Task: estimate the N12 result for Y6Rh5Ga in Immm.
Answer: density of states within about 0.4 eV of the Fermi energy 0.571 states/eV per atom

Q: What does r2SCAN+SOC give for substitutional bismuth on the aluminum site in gamma′-Cu3Al (1 in 8)?
A: The density of states within about 0.4 eV of the Fermi energy is 0.292 states/eV per atom.

Task: estimate the SG4 result for a (001) slab of CuSn2 in #62 (11.7 Å film).
Answer: vacuum work function 4.34 eV

Task: estimate the DFT-HSE06 result for La6In2Au10Ag3Ga9 in #5 (close pair).
Answer: density of states within about 0.4 eV of the Fermi energy 0.410 states/eV per atom

Task: estimate the MACE-MPA-0 (machine-learned potential) result for the (10-10) surface of SrZn2 in P63/mmc (10.0 Å film).
Answer: E_surf 0.47 J m-2

Q: What does DFT-PBEsol give for a (100) thin film of KNa2VSe4 (about 11 Å thick (on the ordered crystal's own axes), with Te for the outermost Se)?
A: The ionization potential is 5.43 eV.

Task: estimate the TM result for a (001) film of Co2Ag2Cu (about 11 Å thick (on the ordered crystal's own axes), with In for the outermost Ag).
Answer: vacuum work function 4.18 eV

Q: What does DFT-r2SCAN give for Lu substituting for Ba (site 3 of 3) in Ba4Ta2O9 in P63/m (1 in 8)?
A: The unit cell dimension a is 5.986 Å, the length of lattice vector c is 16.43 Å, the average distance from the impurity site to the 6 nearest atoms is 2.272 Å and the volume change per atom is -4.089 %.

Q: What does DFT-r2SCAN give for a (11-20) slab of Y4PdCu2Zn in #166 (12.2 Å film)?
A: The vacuum work function is 3.31 eV.

Task: estimate the DFT-PBEsol result for a (110) slab of CaLa4Y in #123 (10.4 Å film).
Answer: density of states within about 0.2 eV of the Fermi energy 1.750 states/eV per atom

Q: What does DFT-r2SCAN give for a neutral aluminum monovacancy (site 3 of 3) in TiRh4Al5 in #123 (40-atom cell)?
A: The average outward displacement of the defect's nearest neighbors is -0.019 Å and the largest displacement magnitude among host-lattice atoms is 0.118 Å.

Q: What does HSE06+D3 give for SnPtS2Se2 in #8?
A: The calculated energy band gap is 1.29 eV.

Task: estimate the DFT-PBEsol result for a (100) slab of KNaCdSnS4 in #82 (7.0 Å film).
Answer: EA 3.97 eV

Task: estimate the rVV10 result for substitutional bismuth on the selenium site (site 1 of 4) in Ti2Sn3S6Se4 in #156 (1 in 12) (remark: doubtful: a label or description may not fit the structure that was computed).
Answer: substitution energy E_sub 0.64 eV

Q: What does DFT-HSE06 give for substitutional magnesium on the gallium site (site 2 of 7) in InGa7N8 in #6 (1 in 14)?
A: The substitution energy E_sub is 1.74 eV.

Q: What does DFT (LDA) give for a (100) slab of Y6In5Ga in #65 (7.8 Å film) (remark: doubtful: it includes the strain energy of another functional's geometry)?
A: The E_surf is 1.18 J m-2.

Q: What does DFT-HSE06 give for Zr2Fe8Si3Ge in Amm2?
A: The density of states within about 0.4 eV of the Fermi energy is 0.384 states/eV per atom, the spin polarization ratio near the Fermi energy is -24.69 % and the highest spin magnetic moment among all atomic sites is 3.075 μB.

Q: What does DFT (LDA) give for a 2D form of Sn2Te3 in #166 (3 layers) (remark: doubtful)?
A: The cleaving energy is 0.31 J m-2.

Task: estimate the HSEsol result for a (11-20) slab of YRhAl4Ge2 in #166 (8.2 Å film).
Answer: density of states within about 0.2 eV of the Fermi energy 0.286 states/eV per atom

Task: estimate the DFT-PBEsol result for Fe3Co4Ni5 in P-4m2.
Answer: density of states within about 0.4 eV of the Fermi energy 0.911 states/eV per atom, spin polarization ratio near the Fermi energy -39.29 % and highest spin magnetic moment among all atomic sites 2.713 μB

Q: What does DD-r2SCANH give for a neutral Sn vacancy in Y2MnSnO6 in R3 (40-atom cell)?
A: The calculated width of the largest electronic gap close to EF is 2.470 eV, the calculated ε(lowest unoccupied) − ε(highest occupied) is 0.000 eV, the net spin magnetization integrated over the cell is 16 μB and the highest spin magnetic moment among all atomic sites is 4.267 μB.

Q: What does r2SCAN+D3(BJ) give for a sheet of ScBr3 in R-3 (1 layer)?
A: The average nearest-neighbor distance is 2.649 Å, the geometric thickness (center to center of the outermost atoms) is 3.054 Å and the unit cell dimension a is 6.690 Å.

Q: What does DFT-r2SCAN give for substitutional aluminum on the germanium site (site 2 of 4) in Sn3Ge4 in #166 (1 in 24)?
A: The density of states within about 0.4 eV of the Fermi energy is 0.119 states/eV per atom.

Q: What does HISS give for a (001) slab of CoGa2 in #63 (17.2 Å film)?
A: The vacuum work function is 4.15 eV.

Q: What does DFT-PBEsol give for SrHf14Si9 in #12 (middle pair) (remark: doubtful)?
A: The E(pair) − E(isolated defects) is 0.067 eV.

Q: What does rev-vdW-DF2 give for a (100) slab of Sc2Ru3Al in #65 (4.3 Å film)?
A: The vacuum work function is 3.95 eV.

Task: estimate the DFT-r2SCAN result for Ge substituting for Nb in cubic perovskite BaNbO3 in Pm-3m (7.14% Ge).
Answer: density of states within about 0.4 eV of the Fermi energy 0.245 states/eV per atom

Q: What does DFT (LDA) give for a sheet of PtS2 in R-3m (3 layers)?
A: The cleaving energy is 0.38 J m-2.

Q: What does MACE-MPA-0 (machine-learned potential) give for a (10-11) slab of Fe3Ge2 in #166 (16.7 Å film)?
A: The E_surf is 1.33 J m-2.

Task: estimate the SevenNet-0 (machine-learned potential) result for SnS2 in #225.
Answer: atomic volume 21.6 A^3/atom

Q: What does N12 give for substitutional titanium on the niobium site (14-fold site) in Nb3N in #62 (1 in 24) (remark: doubtful: it includes the strain energy of another functional's geometry)?
A: The substitution energy E_sub is -0.27 eV.

Q: What does DFT-PBEsol give for a (010) slab of PtAg in #59 (11.8 Å film) (remark: doubtful: the cells may differ in a second way, such as a distortion that only some of them made, so their differences needn't come from the stated change)?
A: The E_surf is 1.26 J m-2.